compound, symmetry, functional, shear modulus [GPa], Young's modulus [GPa]
monoclinic Fe10Ni7O24, #12, DFT-r2SCAN, 52, 144